aqueous-phase Ge–Ge cleavage reaction of GeH(OH)2-GeH3 (a cluster model for Ge) with F⁻, 3 added explicit waters, c(etchant) = 1 mol/L, along the associative path by LC-ωPBE-D3(BJ)/SMD//B3LYP-D4 (remark: this method missed its lab check; in ωB97M-V/SMD it lies below a neighboring minimum, so is no barrier from that side) => Gibbs free energy change at 25 °C from the separated reactants to transition state 1 (Ge-F bond-forming step) 46.1 kJ/mol